DFT results

Crystal  Symmetry  Method  Remark  Result
tetragonal Bi2O2Se(103)/trigonal CaMg2Sb2(0001)  -  r2SCAN+rVV10 with HSE06 band edges  -  valence band discontinuity ΔEv (positive if higher in Bi2O2Se) -1.35 eV; conduction band discontinuity ΔEc (positive if higher in Bi2O2Se) -1.58 eV
cubic Tl2PtCl6(111) on a hexagonal InGaO3(0001) substrate  -  r2SCAN+rVV10  -  W_sep 0.307 J m⁻²; shortest distance across the interface 2.87 angstrom; interface dipole potential 0.0305 eV
KNbO3/K0.5Na0.5TaO3 heterostructure grown on SrTiO3(001)  -  a dielectric-dependent hybrid + SOC  this method failed a lab check: barrier for electrons  conduction band discontinuity ΔEc (positive if higher in K0.5Na0.5TaO3) 0.858 eV
body-centered tetragonal In(101) on a trigonal Se(10-10) substrate  -  r2SCAN+rVV10  -  shortest distance across the interface 2.62 angstrom; interface dipole potential -1.08 eV
rock-salt NdN(100) on a cubic Ar(100) substrate  -  r2SCAN+rVV10  -  W_sep 0.188 J m⁻²; shortest distance across the interface 3.39 angstrom; interface dipole potential 0.655 eV
antifluorite Na2Te(110)/cubic InP(110)  -  r2SCAN+rVV10 with HSE06 band edges  -  valence band discontinuity ΔEv (positive if higher in Na2Te) -0.602 eV; conduction band discontinuity ΔEc (positive if higher in Na2Te) 0.736 eV
Ti3VC4  R-3m  DFT-r2SCAN  -  formation energy per atom -0.88 eV atom⁻¹
P4/mmm K2PtCl4(111) on Fd-3m Si(110), fit 2  -  r2SCAN+rVV10  -  W_sep 0.965 J m⁻²; shortest distance across the interface 2.12 angstrom; interface dipole potential -0.875 eV
cubic YSe(100)/cubic AlAs(100)  -  r2SCAN+rVV10 with HSE06 band edges  this method failed a lab check: a barrier's change between two metals on one substrate  electron injection barrier 0.528 eV; hole injection barrier 1.45 eV
P63/mmc Ru(0001) on P63/mmc Sr(0001), fit 2  -  r2SCAN+rVV10  -  W_sep 2.40 J m⁻²; shortest distance across the interface 2.82 angstrom; work function difference (Ru minus Sr) 2.16 eV
fcc Au(111) on a trigonal MgCl2(0001) substrate  -  r2SCAN+rVV10  -  shortest distance across the interface 3.27 angstrom; interface dipole potential 0.626 eV
cubic InSb(110)/tetragonal SnO2(100)  -  r2SCAN+rVV10 with HSE06 band edges  -  valence band discontinuity ΔEv (positive if higher in InSb) 3.22 eV; conduction band discontinuity ΔEc (positive if higher in InSb) 0.454 eV
cubic YPd3(100)/tetragonal ZnSiAs2(110), lattice match 2  -  r2SCAN+rVV10 with HSE06 band edges  this method failed a lab check: a barrier's change between two metals on one substrate  electron injection barrier 0.980 eV; hole injection barrier 0.714 eV
hexagonal Mg(0001)/rhombohedral NaYS2(0001), lattice match 4  -  r2SCAN+rVV10 with HSE06 band edges  this method failed a lab check: a barrier's change between two metals on one substrate  electron injection barrier 1.02 eV; hole injection barrier 2.16 eV
hexagonal InN(0001)A/trigonal MgCl2(0001)  -  r2SCAN+rVV10 with HSE06 band edges  -  valence band discontinuity ΔEv (positive if higher in InN) 4.31 eV; conduction band discontinuity ΔEc (positive if higher in InN) -2.00 eV
tetragonal Bi2O2Te(103) on a rhombohedral SnSb2Te4(0001) substrate  -  r2SCAN+rVV10  -  W_sep 0.390 J m⁻²; shortest distance across the interface 3.16 angstrom; interface dipole potential 0.0772 eV